[PBEsol ΔSCF on r²SCAN+rVV10 geometries] pristine p(2×2)-reconstructed Si(100) with buckled dimers, Si atom (in C3H9Si; bonded to 3 C, and to Si of the surface) of the adsorbed product of the step SiMe3Cl → SiMe3* + Cl*, adsorption density 0.85 nm⁻² (remark: its lab check passed, but had no case like this; the product may have lower forms): silicon 2p3/2 ionisation energy referred to the adsorbate-free surface's vacuum level after calibration against a single measured line = 104.82 eV, Si 2p3/2 CLS relative to the substrate component = 0.48 eV
[r²SCAN ΔSCF on r²SCAN+rVV10 geometries] a-Si₃N₄ surface at coverages of 4.3 nm⁻² for NH₂ and 4.3 nm⁻² for NH, surface Si atom (bonded to 3 N, and to O of the adsorbate; 1.9 Å below the adsorbate-free surface's top heavy atom) beside adsorbed atomic O, adsorption density 0.86 nm⁻² (remark: its lab check passed, but had no case like this; one small patch, and a learned potential made the glass; the surface is metastable, as it has a lower form; a bond of the surface opens): silicon 2p3/2 ionisation energy referred to the adsorbate-free surface's vacuum level after calibration against a single measured line = 105.44 eV, Si 2p3/2 CLS relative to the substrate component = 0.21 eV, initial-state component of the Si 2p3/2 binding energy shift with respect to the substrate line = 0.05 eV, final-state (screening) contribution to the Si 2p3/2 binding energy shift from the substrate line = 0.16 eV
[RPBE ΔSCF on r²SCAN+rVV10 geometries] clean CoSi₂(111) with the surface stacking sequence Si/Co/Si, surface Si atom (bonded to 4 Co and 2 Si, and to N of the adsorbate; 1.3 Å below the adsorbate-free surface's top heavy atom) beside reacted NF3 (split into N (on Co and Si) and 3 × F (on Si)), adsorption density 0.91 nm⁻² (remark: its lab check passed, but had no case like this; other products may be lower): Si 2p3/2 core-level binding energy relative to EF (calibrated against one experimental peak) = 99.97 eV, Si 2p3/2 CLS relative to the substrate component = 0.48 eV
[r²SCAN ΔSCF on r²SCAN+rVV10 geometries] SiO₂(101) (α-cristobalite, single SiOH: 4.9 nm⁻²), surface Si atom (bonded to 3 O, and to C of the adsorbate; 1.6 Å below the adsorbate-free surface's top heavy atom) beside reacted C2H2 (turned into C2H3O (with OH from the slab, on Si)), adsorption density 0.61 nm⁻² (remark: its lab check passed, but had no case like this; other products may be lower): silicon 2p3/2 ionisation energy referred to the adsorbate-free surface's vacuum level after calibration against a single measured line = 108.02 eV, Si 2p3/2 CLS relative to the substrate component = -0.62 eV, initial-state component of the Si 2p3/2 binding energy shift with respect to the substrate line = -0.41 eV, final-state (screening) contribution to the Si 2p3/2 binding energy shift from the substrate line = -0.21 eV